Relaxed structures from a DFT study of these cases:
- a 2-atom Fe cluster on 4H-SiC(0001), with one H on each top Si atom
- a single Fe adatom on 4H-SiC(0001), with one H on each top Si atom
- a 3-atom Fe cluster on 4H-SiC(0001), with one H on each top Si atom

They can include metastable forms and reference structures, such as a clean host or a free molecule. Learned potentials proposed many of the starting structures, and made any amorphous part.

A slab (C48Fe2H24Si48, net moment 4 μB), relaxed in rev-vdW-DF2 with the first 36 atoms held:
122
Lattice="10.6518 0 0 -5.3259 9.2248 0 0 0 29.3" pbc="T T F"
H 0 0 2
H 5.326 0 2
H 2.663 1.537 2
H 7.989 1.537 2
H 0 3.075 2
H 5.326 3.075 2
H -2.663 4.612 2
H 2.663 4.612 2
H 0 6.15 2
H 5.326 6.15 2
H -2.663 7.687 2
H 2.663 7.687 2
C 0 0 3.098
C 5.326 0 3.098
C 2.663 1.537 3.098
C 7.989 1.537 3.098
C 0 3.075 3.098
C 5.326 3.075 3.098
C -2.663 4.612 3.098
C 2.663 4.612 3.098
C 0 6.15 3.098
C 5.326 6.15 3.098
C -2.663 7.687 3.098
C 2.663 7.687 3.098
Si 3.551 0 3.729
Si 8.876 0 3.729
Si 0.888 1.537 3.729
Si 6.214 1.537 3.729
Si -1.775 3.075 3.729
Si 3.551 3.075 3.729
Si 0.888 4.612 3.729
Si 6.214 4.612 3.729
Si -1.775 6.15 3.729
Si 3.551 6.15 3.729
Si -4.438 7.687 3.729
Si 0.888 7.687 3.729
C 3.552 0.001 5.621
C 0.888 1.537 5.626
C 6.216 1.54 5.624
C -1.774 3.073 5.625
C 3.552 3.078 5.624
C 0.888 4.61 5.626
C 6.215 4.614 5.625
C -1.773 6.147 5.621
C 3.548 6.15 5.625
C 0.888 7.687 5.626
C 6.211 7.687 5.621
C 3.549 9.223 5.626
Si -2.664 7.685 6.247
Si 5.327 0.004 6.255
Si 10.649 -0.001 6.259
Si 2.666 1.54 6.255
Si 7.991 1.537 6.264
Si 0 3.073 6.266
Si 5.328 3.077 6.26
Si -2.66 4.61 6.258
Si 2.662 4.614 6.264
Si 0.001 6.147 6.259
Si 5.323 6.151 6.258
Si 2.662 7.686 6.266
C 5.327 0.006 8.144
C 2.668 1.541 8.144
C -2.659 4.608 8.148
C 5.321 6.151 8.148
C -2.665 7.682 8.127
C 7.993 1.535 8.158
C 0 3.072 8.163
C 5.329 3.079 8.15
C 2.66 4.614 8.158
C 0 6.148 8.151
C 2.662 7.685 8.163
C 5.325 9.224 8.151
Si 7.099 0 8.796
Si -0.885 1.533 8.806
Si 4.442 1.543 8.788
Si 1.777 3.073 8.796
Si 7.104 3.074 8.794
Si -0.888 4.613 8.799
Si 4.437 4.614 8.794
Si 1.77 6.15 8.806
Si 7.098 6.144 8.776
Si -0.894 7.692 8.762
Si 4.439 7.687 8.799
Si -3.543 9.222 8.762
C -0.895 7.677 10.624
C -3.555 9.213 10.624
C 7.095 0 10.697
C 9.768 1.529 10.727
C 4.447 1.551 10.698
C 1.779 3.069 10.697
C 7.106 3.069 10.692
C -0.886 4.609 10.71
C 4.431 4.613 10.692
C 1.767 6.148 10.727
C 7.081 6.114 10.667
C 4.435 7.687 10.709
Si 2.668 1.524 11.3
Si 7.981 1.533 11.33
Si 0.011 3.071 11.338
Si 5.332 3.085 11.319
Si 2.664 4.603 11.33
Si 7.985 4.605 11.327
Si 5.322 6.143 11.327
Si -0.025 6.174 11.29
Si -2.693 7.634 11.278
Si 2.655 7.694 11.338
Si -5.292 9.215 11.29
Si -0.014 9.222 11.3
H 7.966 1.534 12.831
H 0.013 3.094 12.838
H 5.337 3.093 12.819
H 2.672 4.591 12.831
H 7.968 4.608 12.824
H 5.333 6.129 12.824
H -0.26 6.296 12.849
H 2.674 7.708 12.838
Fe -1.063 7.963 12.846
H -5.069 9.07 12.849
Fe -3.225 9.21 12.845
H 2.516 1.626 12.934
H 0.153 9.139 12.935
H -2.121 8.626 13.941

A slab (C48Fe3H24Si48, net moment 10 μB), relaxed in r2SCAN+rVV10 with the first 36 atoms held:
123
Lattice="10.6518 0 0 -5.3259 9.2248 0 0 0 29.3" pbc="T T F"
H 0 0 2
H 5.326 0 2
H 2.663 1.537 2
H 7.989 1.537 2
H 0 3.075 2
H 5.326 3.075 2
H -2.663 4.612 2
H 2.663 4.612 2
H 0 6.15 2
H 5.326 6.15 2
H -2.663 7.687 2
H 2.663 7.687 2
C 0 0 3.098
C 5.326 0 3.098
C 2.663 1.537 3.098
C 7.989 1.537 3.098
C 0 3.075 3.098
C 5.326 3.075 3.098
C -2.663 4.612 3.098
C 2.663 4.612 3.098
C 0 6.15 3.098
C 5.326 6.15 3.098
C -2.663 7.687 3.098
C 2.663 7.687 3.098
Si 3.551 0 3.729
Si 8.876 0 3.729
Si 0.888 1.537 3.729
Si 6.214 1.537 3.729
Si -1.775 3.075 3.729
Si 3.551 3.075 3.729
Si 0.888 4.612 3.729
Si 6.214 4.612 3.729
Si -1.775 6.15 3.729
Si 3.551 6.15 3.729
Si -4.438 7.687 3.729
Si 0.888 7.687 3.729
C 3.55 0 5.618
C 0.886 1.537 5.617
C 6.213 1.536 5.615
C 3.55 3.075 5.617
C 8.876 3.074 5.616
C 0.887 4.612 5.617
C 6.213 4.612 5.616
C 3.551 6.149 5.617
C -1.774 6.151 5.618
C -4.437 7.687 5.617
C 0.889 7.685 5.617
C 3.552 9.222 5.618
Si 2.66 1.537 6.246
Si 7.987 1.534 6.239
Si -0.001 3.074 6.245
Si 5.324 3.073 6.242
Si -2.664 4.613 6.242
Si 2.662 4.612 6.245
Si 0.001 6.148 6.248
Si 5.326 6.15 6.245
Si -2.663 7.688 6.249
Si 2.664 7.684 6.248
Si -5.324 9.221 6.247
Si -0.001 9.221 6.243
C 2.657 1.539 8.13
C 7.986 1.531 8.121
C -0.002 3.074 8.129
C 5.323 3.071 8.124
C 2.663 4.612 8.127
C 7.987 4.614 8.126
C 0.002 6.147 8.134
C 5.325 6.15 8.128
C -2.663 7.689 8.136
C 2.663 7.682 8.134
C -5.321 9.22 8.133
C -0.002 9.219 8.127
Si 9.761 1.528 8.747
Si 7.103 3.072 8.745
Si 1.78 0.005 8.784
Si 4.427 1.531 8.751
Si 1.778 3.081 8.77
Si -0.891 4.613 8.758
Si 4.434 4.612 8.759
Si 1.779 6.141 8.781
Si 7.099 6.151 8.764
Si -0.888 7.683 8.768
Si 4.438 7.684 8.768
Si 1.773 9.218 8.76
C 4.434 1.531 10.638
C 9.755 1.52 10.635
C 7.111 3.071 10.64
C 4.447 4.609 10.641
C 1.783 0.003 10.684
C 1.767 3.092 10.654
C -0.895 4.617 10.657
C 1.78 6.147 10.67
C -3.55 6.151 10.658
C -0.887 7.686 10.665
C 4.438 7.683 10.666
C 1.774 9.222 10.658
Si -0.022 3.062 11.194
Si 5.329 3.07 11.184
Si 5.324 0.005 11.258
Si 7.988 1.533 11.26
Si 7.984 4.615 11.268
Si 0.011 6.149 11.282
Si 5.326 6.14 11.27
Si -2.662 7.687 11.285
Si 2.66 7.68 11.275
Si -5.321 9.222 11.279
Si 2.663 1.551 11.384
Si 2.693 4.633 11.416
H -0.107 3.01 12.743
H 5.391 3.028 12.718
H 10.626 0.018 12.772
H 5.308 0.059 12.761
H 7.994 1.549 12.752
H 7.976 4.596 12.76
H 5.318 6.12 12.768
H -0.014 6.157 12.772
H -2.656 7.667 12.776
H 2.657 7.688 12.773
Fe 1.666 2.971 13.103
Fe 3.829 2.45 13.532
Fe 2.943 4.59 13.893
H 1.377 4.044 14.457
H 4.179 3.684 14.729

A slab (C48Fe3H24Si48, net moment 10 μB), relaxed in r2SCAN+rVV10 with the first 36 atoms held:
123
Lattice="10.6518 0 0 -5.3259 9.2248 0 0 0 29.3" pbc="T T F"
H 0 0 2
H 5.326 0 2
H 2.663 1.537 2
H 7.989 1.537 2
H 0 3.075 2
H 5.326 3.075 2
H -2.663 4.612 2
H 2.663 4.612 2
H 0 6.15 2
H 5.326 6.15 2
H -2.663 7.687 2
H 2.663 7.687 2
C 0 0 3.098
C 5.326 0 3.098
C 2.663 1.537 3.098
C 7.989 1.537 3.098
C 0 3.075 3.098
C 5.326 3.075 3.098
C -2.663 4.612 3.098
C 2.663 4.612 3.098
C 0 6.15 3.098
C 5.326 6.15 3.098
C -2.663 7.687 3.098
C 2.663 7.687 3.098
Si 3.551 0 3.729
Si 8.876 0 3.729
Si 0.888 1.537 3.729
Si 6.214 1.537 3.729
Si -1.775 3.075 3.729
Si 3.551 3.075 3.729
Si 0.888 4.612 3.729
Si 6.214 4.612 3.729
Si -1.775 6.15 3.729
Si 3.551 6.15 3.729
Si -4.438 7.687 3.729
Si 0.888 7.687 3.729
C 3.551 0 5.62
C 8.878 0.002 5.614
C 0.889 1.537 5.618
C 6.214 1.535 5.618
C -1.775 3.076 5.617
C 3.551 3.074 5.616
C 0.888 4.613 5.615
C 6.212 4.611 5.617
C -1.776 6.15 5.615
C 3.551 6.15 5.616
C -4.436 7.687 5.618
C 0.888 7.688 5.617
Si 0.001 -0.001 6.244
Si 2.664 1.538 6.248
Si 7.989 1.538 6.244
Si 0.002 3.076 6.244
Si 5.325 3.072 6.246
Si 2.663 4.612 6.242
Si 7.987 4.613 6.245
Si 5.326 6.15 6.245
Si -0.002 6.15 6.244
Si -2.661 7.686 6.25
Si 2.665 7.69 6.242
Si -0.001 9.223 6.251
C 2.663 1.539 8.138
C 7.989 1.539 8.128
C 0.003 3.076 8.129
C 5.324 3.07 8.131
C 2.665 4.613 8.121
C 7.985 4.614 8.128
C -0.002 6.149 8.122
C 5.326 6.15 8.129
C -2.659 7.685 8.137
C 2.666 7.693 8.119
C -5.324 9.224 8.129
C -0.002 9.221 8.14
Si 7.102 0 8.763
Si -0.888 1.536 8.755
Si 4.439 1.535 8.772
Si 1.78 3.087 8.76
Si 7.1 3.076 8.763
Si -0.889 4.617 8.757
Si 4.436 4.611 8.763
Si 1.776 6.153 8.752
Si 7.1 6.15 8.767
Si -0.881 7.676 8.785
Si 4.437 7.685 8.761
Si -3.549 9.221 8.762
C -0.895 4.608 10.642
C 4.447 4.611 10.643
C 1.78 6.165 10.609
C 7.1 0.005 10.655
C 4.436 1.536 10.681
C 9.762 1.53 10.654
C 1.781 3.089 10.662
C 7.099 3.073 10.657
C -3.548 6.15 10.667
C -0.878 7.67 10.688
C 4.439 7.685 10.659
C -3.551 9.218 10.656
Si 2.653 1.534 11.238
Si -0.012 3.08 11.205
Si 7.984 1.537 11.271
Si 5.324 3.087 11.276
Si -2.66 4.609 11.268
Si 5.322 6.141 11.264
Si -2.654 7.682 11.284
Si 2.654 7.68 11.255
Si 0.004 9.213 11.289
Si 5.326 9.219 11.271
Si 2.685 4.685 11.365
Si 0.034 6.115 11.363
H 0.004 0.008 12.764
H 5.346 0.001 12.78
H 2.545 1.544 12.771
H 7.995 1.54 12.763
H -0.087 3.078 12.816
H 5.333 3.106 12.77
H -2.645 4.601 12.763
H 5.296 6.124 12.769
H -2.679 7.696 12.777
H 2.647 7.673 12.751
Fe 1.595 3.244 13.106
Fe 0.639 5.488 13.656
Fe 2.844 4.997 13.79
H 2.635 3.375 14.442
H 1.875 6.09 14.727

A slab (C48Fe3H24Si48, net moment 8 μB), relaxed in PBEsol with the first 36 atoms held:
123
Lattice="10.6518 0 0 -5.3259 9.2248 0 0 0 29.3" pbc="T T F"
H 0 0 2
H 5.326 0 2
H 2.663 1.537 2
H 7.989 1.537 2
H 0 3.075 2
H 5.326 3.075 2
H -2.663 4.612 2
H 2.663 4.612 2
H 0 6.15 2
H 5.326 6.15 2
H -2.663 7.687 2
H 2.663 7.687 2
C 0 0 3.098
C 5.326 0 3.098
C 2.663 1.537 3.098
C 7.989 1.537 3.098
C 0 3.075 3.098
C 5.326 3.075 3.098
C -2.663 4.612 3.098
C 2.663 4.612 3.098
C 0 6.15 3.098
C 5.326 6.15 3.098
C -2.663 7.687 3.098
C 2.663 7.687 3.098
Si 3.551 0 3.729
Si 8.876 0 3.729
Si 0.888 1.537 3.729
Si 6.214 1.537 3.729
Si -1.775 3.075 3.729
Si 3.551 3.075 3.729
Si 0.888 4.612 3.729
Si 6.214 4.612 3.729
Si -1.775 6.15 3.729
Si 3.551 6.15 3.729
Si -4.438 7.687 3.729
Si 0.888 7.687 3.729
C 8.88 0.005 5.62
C 0.891 1.533 5.616
C 6.214 1.537 5.623
C 3.553 3.07 5.616
C 8.872 3.075 5.616
C 0.888 4.612 5.611
C 6.207 4.612 5.619
C -1.78 6.15 5.616
C 3.553 6.154 5.616
C -4.438 7.687 5.623
C 0.891 7.691 5.616
C -1.772 9.219 5.619
Si 2.667 1.53 6.244
Si -0.002 3.071 6.232
Si 2.668 4.612 6.232
Si 7.981 4.612 6.244
Si -0.002 6.153 6.232
Si 2.667 7.694 6.245
Si 0.002 0 6.256
Si 5.328 0 6.256
Si 7.988 1.539 6.256
Si 5.325 3.073 6.256
Si 5.325 6.151 6.256
Si -2.664 7.686 6.256
C 0.002 0 8.15
C 5.328 0 8.15
C 2.669 1.528 8.127
C 7.989 1.539 8.15
C -0.002 3.07 8.104
C 5.326 3.073 8.149
C 2.669 4.612 8.105
C 7.978 4.612 8.127
C -0.002 6.155 8.104
C 5.325 6.152 8.149
C -2.663 7.686 8.15
C 2.669 7.696 8.128
Si 1.774 3.076 8.717
Si -0.885 4.612 8.716
Si 1.774 6.148 8.718
Si 1.777 0.002 8.786
Si -0.884 1.543 8.78
Si 4.437 1.537 8.785
Si 7.103 3.077 8.785
Si 4.433 4.612 8.778
Si -3.549 6.147 8.785
Si -0.884 7.682 8.78
Si 4.436 7.688 8.786
Si 1.777 9.223 8.786
C 1.776 3.073 10.574
C -0.889 4.613 10.573
C 1.776 6.15 10.576
C 1.777 0.006 10.697
C -0.886 1.54 10.679
C 4.434 1.54 10.697
C 7.106 3.078 10.696
C 4.438 4.612 10.676
C -3.546 6.147 10.696
C -0.886 7.685 10.678
C 4.434 7.685 10.697
C 1.776 9.219 10.697
Si -0.005 0.008 11.311
Si 7.999 1.537 11.31
Si 2.64 1.579 11.253
Si 0.008 3.091 11.28
Si 5.323 3.084 11.309
Si -2.615 4.612 11.252
Si 2.65 4.611 11.273
Si 0.007 6.135 11.279
Si 5.322 6.141 11.31
Si 2.64 7.647 11.253
Si -2.653 7.688 11.31
Si -0.005 9.216 11.31
H 10.644 0.008 12.813
H 8 1.534 12.813
H 2.529 1.774 12.805
H 5.323 3.088 12.812
H -2.392 4.612 12.802
H 5.324 6.136 12.812
H 2.529 7.454 12.805
H -2.651 7.689 12.813
H -0.009 9.216 12.813
Fe 1.562 3.47 13.068
Fe -0.421 4.612 13.088
Fe 1.556 5.763 13.062
H 0.206 3.394 14.084
H 2.315 4.621 14.059
H 0.204 5.836 14.081

A slab (C48Fe3H24Si48, net moment 10 μB), relaxed in rev-vdW-DF2 with the first 36 atoms held:
123
Lattice="10.6518 0 0 -5.3259 9.2248 0 0 0 29.3" pbc="T T F"
H 0 0 2
H 5.326 0 2
H 2.663 1.537 2
H 7.989 1.537 2
H 0 3.075 2
H 5.326 3.075 2
H -2.663 4.612 2
H 2.663 4.612 2
H 0 6.15 2
H 5.326 6.15 2
H -2.663 7.687 2
H 2.663 7.687 2
C 0 0 3.098
C 5.326 0 3.098
C 2.663 1.537 3.098
C 7.989 1.537 3.098
C 0 3.075 3.098
C 5.326 3.075 3.098
C -2.663 4.612 3.098
C 2.663 4.612 3.098
C 0 6.15 3.098
C 5.326 6.15 3.098
C -2.663 7.687 3.098
C 2.663 7.687 3.098
Si 3.551 0 3.729
Si 8.876 0 3.729
Si 0.888 1.537 3.729
Si 6.214 1.537 3.729
Si -1.775 3.075 3.729
Si 3.551 3.075 3.729
Si 0.888 4.612 3.729
Si 6.214 4.612 3.729
Si -1.775 6.15 3.729
Si 3.551 6.15 3.729
Si -4.438 7.687 3.729
Si 0.888 7.687 3.729
C 3.551 0 5.628
C 8.878 0.002 5.622
C 0.889 1.537 5.625
C 6.214 1.535 5.626
C -1.775 3.076 5.625
C 3.551 3.074 5.623
C 0.888 4.613 5.622
C 6.212 4.611 5.624
C -1.776 6.15 5.623
C 3.551 6.15 5.623
C -4.436 7.686 5.626
C 0.887 7.688 5.624
Si 2.664 1.538 6.262
Si 7.989 1.538 6.258
Si 0.002 3.076 6.256
Si 5.326 3.072 6.26
Si 2.663 4.612 6.255
Si 7.987 4.614 6.258
Si 5.326 6.149 6.259
Si -0.002 6.151 6.257
Si -2.661 7.686 6.265
Si 2.664 7.69 6.256
Si -5.325 9.224 6.258
Si -0.001 9.223 6.266
C 7.989 1.539 8.149
C 0.002 3.076 8.149
C 2.665 4.614 8.141
C 7.985 4.614 8.148
C 5.326 6.149 8.149
C -0.002 6.15 8.142
C 2.665 7.693 8.14
C 2.664 1.539 8.159
C 5.325 3.07 8.151
C -2.658 7.685 8.16
C -5.324 9.223 8.15
C -0.002 9.221 8.162
Si 7.102 0 8.791
Si 4.44 1.535 8.798
Si 9.764 1.535 8.781
Si 1.78 3.087 8.781
Si 7.101 3.076 8.79
Si -0.889 4.618 8.781
Si 4.436 4.61 8.789
Si 1.774 6.154 8.778
Si 7.099 6.15 8.794
Si -0.881 7.676 8.816
Si 4.436 7.684 8.787
Si -3.55 9.221 8.79
C 1.778 6.165 10.644
C 7.1 0.005 10.69
C 4.437 1.536 10.713
C 9.763 1.529 10.687
C 1.782 3.092 10.696
C 7.1 3.074 10.69
C -0.896 4.611 10.671
C 4.445 4.609 10.677
C -3.549 6.151 10.701
C -0.877 7.669 10.726
C 4.44 7.685 10.69
C -3.551 9.219 10.693
Si -0.015 3.083 11.238
Si 2.655 1.535 11.279
Si 7.984 1.537 11.312
Si 5.325 3.085 11.317
Si -2.66 4.61 11.309
Si 5.321 6.141 11.306
Si -2.653 7.682 11.329
Si 2.655 7.681 11.298
Si 0.004 9.213 11.332
Si 5.325 9.218 11.313
Si 2.681 4.684 11.394
Si 0.036 6.112 11.416
H 0.001 0.005 12.815
H 5.345 0.008 12.833
H 7.998 1.541 12.814
H 2.556 1.563 12.823
H 5.332 3.101 12.82
H -2.641 4.602 12.813
H 5.291 6.125 12.819
H -2.682 7.696 12.831
H 2.661 7.675 12.802
H -0.098 3.065 12.855
Fe 1.578 3.27 13.18
Fe 0.568 5.418 13.703
Fe 2.794 5.072 13.82
H 2.606 3.469 14.514
H 1.79 6.142 14.722
